Computed values

Within TASK on r²SCAN geometries, heavily doped InAs (F-43m) with 3.12% substitution of In by Ca ([Ca] = 5.6×10²⁰ cm⁻³) (neutral dopants in a periodic supercell, lattice constants fixed at the undoped r2SCAN+rVV10 values, without SOC) (remark: not checked against measurements) is found to have a band velocity relative to the undoped band's (corrected for the array's band folding, at the Fermi surface) of 0.86, a spectral weight kept by the unfolded band (at the Fermi surface) of 90 %, a share of the band on Ca (at the Fermi surface) of 2.0 % and a share of the band on the replaced atom before doping (at the Fermi surface) of 0.8 %.
Within DD-PBE0 on HSE06 geometries, the Ta$_\text{Zr}$-Mg$_\text{Zr}$ complex in m-ZrO$_2$ (charge -2, spin 1/2, about C1 symmetry, nucleus: O with 1 Ta at 2.02 Å and 2 Zr at 2.09 to 2.14 Å, 2.02 Å from the atom with the most spin) is found to have an isotropic ¹⁷O hyperfine coupling a of 3.52 MHz, an axial ¹⁷O hyperfine coupling b (A∥ = a + 2b) of -2.61 MHz, a quadrupole coupling eQVzz/h of ¹⁷O of -1.54 MHz and a net spin on the atom (in its Voronoi cell) of 0.031 electrons.
Within HSE, Ag on Al's site in α-Al2O3 [R-3c] (charge -1, spin 1/2, about C1 symmetry, nucleus: O with 3 Al at 1.79 to 1.91 Å and 1 Ag at 2.08 Å, 2.08 Å from the atom with the most spin) is found to have a net p spin on the atom (in its PAW sphere) of 0.054 electrons.
Within HSE06 (partly with r²SCAN force constants) + T-matrix and Boltzmann transport, Ir on Ga's site in β-Ga2O3 [C2/m] (octahedral Ga site, neutral, 1e20 defects/cm³, 300 K, relaxation-time approximation) (remark: the same calculation in r2SCAN missed its lab check) is found to have a phonon frequency (below which 50% of the heat is carried) of 2.2 THz and a phonon mean free path (below which 50% of the heat is carried) of 68 nm.
An O atom (neighbours Zn at 1.91 Å (which has 4 O), Zn at 1.97 Å (3 O), In at 2.04 Å (4 O); 2.39 Å from the defect) at an O vacancy (charge 0; the missing O was bonded to 2 In and 2 Zn; nearest metals Zn at 1.6 Å, Zn at 1.8 Å, In at 1.8 Å, In at 2.5 Å and Zn at 3.7 Å) in amorphous In-Ga-Zn-O (In:Ga:Zn = 3:1:1) (1 eV broadening applied, energy calibrant: measured ZnO peak) was studied in r²SCAN with half a core hole (remark: such values missed their lab check; a learned potential made the glass), where its onset of the O K-edge absorption (where the cross-section reaches 0.25 Mb) equals 530.41 eV, its centroid of the O K-edge absorption (over 528 to 548 eV) equals 538.43 eV, its peak energy of the O K-edge absorption (1st of 4 peaks) equals 531.7 eV, its peak energy of the O K-edge absorption (2nd of 4 peaks) equals 534.1 eV, its peak energy of the O K-edge absorption (3rd of 4 peaks) equals 536.8 eV and its peak energy of the O K-edge absorption (4th of 4 peaks) equals 540.4 eV.
Within PBEsol on HSE06 geometries, a Si dangling bond (backed by two Si and one O) (charge 0; spin moment 1 μB; 0.5 Å into the Si from the interface; nearest its centre are Si at 0.0 Å, O at 1.7 Å and Si at 2.4 Å) in a stack of HfO$_2$-covered Si(001) (remark: atoms' shifts narrowly missed their lab check; one small model of the interface) is found to have an initial-state O 1s binding-energy shift caused by the defect (one atom 3.7 Å from the defect's centre) of -0.01 eV, an initial-state Si 2p binding-energy shift caused by the defect (mean over 2 atoms 3.7 Å from the defect's centre) of 0.01 eV, an initial-state O 1s binding-energy shift caused by the defect (one atom 3.8 Å from the defect's centre) of -0.01 eV, an initial-state Si 2p binding-energy shift caused by the defect (one atom 3.9 Å from the defect's centre) of 0.00 eV, an initial-state O 1s binding-energy shift caused by the defect (one atom 4.0 Å from the defect's centre) of 0.01 eV and an initial-state Si 2p binding-energy shift caused by the defect (mean over 2 atoms 4.0 Å from the defect's centre) of 0.01 eV.
Within RPBE on r²SCAN geometries, interstitial Be in Ta2AlC [P63/mmc] (remark: not checked against measurements) is found to have a solution energy (against bulk Be) of 0.88 eV.
Within RPBE//rev-vdW-DF2, HCOO adsorbed on Ru(10-15) precovered with 1.2 dmpd per nm² (1.69 nm² cell, dmpd: 2,4-dimethylpentadienyl) (remark: the same calculation in rev-vdW-DF2 missed its lab check on clean surfaces; the clean surface's cell may differ in width) is found to have a change in adsorption energy from the clean surface (positive if weaker) of 0.08 eV.
Within ωB97M-V//ωB97X-D3(BJ), gaseous SeCl(NEt2) (name: chloro(diethylamido)selenium) (remark: not checked against measurements; the ion is at best metastable) is found to have an adiabatic ionization energy of 7.95 eV.
Within ωB97X-D3(BJ), the transition state of the gas-phase protolysis Ir(MeCp)(chd) + HBr → Ir(chd)Br + MeCpH (singlet path; MeCpH: 1-methylcyclopentadiene, chd: 1,3-cyclohexadiene) is found to have a Ir-C distance (breaking bond) of 2.21 Å, a Ir-C Mayer bond order (breaking bond) of 1.82, a H-Br distance (breaking bond) of 2.26 Å, a H-Br Mayer bond order (breaking bond) of 0.20, a Ir-Br distance (forming bond) of 3.65 Å and a Ir-Br Mayer bond order (forming bond) of 0.14.
Within GGA-PBEsol, Rh dopant at the coincident-lattice interphase boundary between Cu(111) and body-centred cubic Ta(110) (1 solute per 0.78 nm², 14:10 surface unit cell match, twist angle 10.2°, Ta strain 3.1% and -2.7%) (remark: the same calculation in r2SCAN missed its lab check; an idealized interface, with no sites tried inside the Ta; the conductor would break within itself first) is found to have a Rice-Wang change in the work of separation per solute atom (negative if embrittling) (solute on the Ta fracture surface) of 0.06 eV.
Ga on Si's site next to a vacancy of Si in 4H-SiC [P63mc] (on the hexagonal site of Si and the hexagonal site of Si, net spin 2 μB at charge -1 and 3 μB at charge -2) was studied in DD-r²SCAN (remark: the same atoms are lower as another defect; the spin is unsure; may be a broken-symmetry spin state; the pair isn't bound at some charges), where its transition level above valence band (-1/-2) equals 1.93 eV and its transition level below conduction band (-1/-2) equals 1.57 eV.
Within r²SCAN, cleavage along a (111) plane doped with Bi at Rh sites in cubic Rh [Fm$\bar{3}$m, #225] (Γ_Bi = 4.0 nm⁻² (1 per 4 primitive 2D cells), cell charge q = 0, cleaved between atomic planes spaced by 2.19 Å) is found to have a rigid separation energy (rigidly separated, far apart) of 3.444 J/m².
Within r²SCAN+rVV10 on rev-vdW-DF2 geometries, an ordered monolayer of the amine C10H6F17N (R-NH2 → RNH2*, R = 1H,1H,2H,2H-perfluorodecyl) on clean Ti(0001) (packing density 3.37 molecules/nm², 1 per supercell) (remark: not checked against measurements; r2SCAN+rVV10's magnetism here may be an artefact; without spin, though the layer may be magnetic) is found to have a reaction energy per molecule (from the uncoated surface and the gas, negative if favourable) of -2.10 eV.
Within RPBE//r²SCAN+rVV10, the etch step (*N)2(*NH)SiCl + HF(g) + HF(g) → (*N)(*NH)SiClF + *NH + HF(g) (HF breaking the Si-N back bond (to *N), with a second HF as the proton's relay) on β-Si3N4(0001) with 6.0 Cl and 6.0 NH per nm² (1.50 nm² cell) (remark: not checked against measurements; a better way to the gas may need less) is found to have a desorption energy of the gaseous product of 0.07 eV.
Within r²SCAN+rVV10, the reaction O-H* + O-NbF4* → (O)2NbF3* + HF (later ligand exchange; following O-H* + NbF5 → O-NbF4* + HF; the grafted Nb is bonded to one O and one OH of the surface) on amorphous SiO2 with 4.1 OH per nm² (1.45 nm² cell) (remark: one patch of a glass that a learned potential made) is found to have a zero-point correction to the reaction energy (to the separated products) of -0.11 eV.
SiH$_2$I$_2$ adsorbed on the Cl-precovered Si-terminated C54-TiSi$_2$(111) surface (10.3 Cl/nm²) (in-plane cell area 1.36 nm²) was studied in RPBE//rev-vdW-DF2 (remark: the same calculation in rev-vdW-DF2 missed its lab check on clean surfaces; the surface itself rearranges; the layer rearranges into a lower form than its reference; the layer has a lower arrangement that the search missed; may include a further rebuilding of the surface), where its adsorption energy (negative if bound) equals 0.31 eV.
Within r²SCAN+rVV10, ferroelectric t-PbTiO$_3$(001) (space group P4mm) between O-terminated IrO$_2$(110) electrodes in short circuit (11 cation planes thick, ending in PbO, rutile IrO2 strained to fit the film, single domain, planes counted from the interface that the polarization points away from) (remark: not checked against measurements; an electrode reconstructed; an interface reacted) is found to have an out-of-plane polar cation-anion offset in cation plane 1 of 1.01 Å, an out-of-plane polar cation-anion offset in cation plane 2 of 0.39 Å, an out-of-plane polar cation-anion offset in cation plane 3 of 0.42 Å, an out-of-plane polar cation-anion offset in cation plane 4 of 0.32 Å, an out-of-plane polar cation-anion offset in cation plane 5 of 0.42 Å and an out-of-plane polar cation-anion offset in cation plane 6 of 0.32 Å.
Within RPBE on r²SCAN geometries, Ge on Ta's site in TaB2 [P6/mmm] (remark: not checked against measurements) is found to have a solution energy (against bulk Ge and bulk Ta) of 4.42 eV.
CF$_3$CO adsorbed on Ir(111) already carrying 3.9 N adatoms per square nanometre (in-plane cell area 1.03 nm²) was studied in rev-vdW-DF2 (remark: this method missed its lab check on clean surfaces), where its formation energy (against H2O(g), CH4(g), HF(g) and H2(g)) equals 3.98 eV and its change in adsorption energy from the clean surface (positive if weaker) equals 0.34 eV.
W on Ga's site in InGaZnO4 [P2/m] (Ga and Zn ordered in rows, charge +2, spin 1/2, about Cs symmetry, nucleus: W with 5 O at 1.84 to 2.11 Å, part of the defect and with the most spin) was studied in HSE (remark: transition-metal guests' couplings missed their lab check; sensitive to the k-mesh; the orbital term is left out, and may be large; the isotropic part lacks core polarization; in a test radical the isotropic part was over 25% off the all-electron value), where its axial ¹⁸³W hyperfine coupling b (A∥ = a + 2b) equals -32.5 MHz.
the reaction cyclo[C(CH)CHCHCHCH]* → cyclo[CCHCHCHCH]* + CH* on Si-terminated HfSi(210) (axes b < c < a) was studied in optB88-vdW//rev-vdW-DF2 (remark: not checked against measurements), where its reaction energy (each species adsorbed separately) equals -0.29 eV.
Within r²SCAN, lead-doped Si$_3$Ge (P-4m2) with [Pb_Si] = 1.5×10²¹ cm⁻³ (4.17% of that sublattice) (ordered alloy, periodic array of neutral dopants, site beside 2 Si and 2 Ge, at the undoped r2SCAN lattice, a competing form, moved to the site beside 4 Si, site symmetry -42m) (remark: not checked against measurements) is found to have an energy relative to the preferred form with site symmetry mm2 of 0.12 eV, a mean nearest-neighbor distance of Pb of 2.573 Å and a displacement of Pb from the lattice site of 0.00 Å.
Within r²SCAN, the W-N pair (W on Mo's site and interstitial N) in Mo [Im-3m] (108-site supercell, 3.55 Å apart, sharing 2 host neighbours, N beside 6 Mo) is found to have a shortest N-Mo distance of 1.94 Å.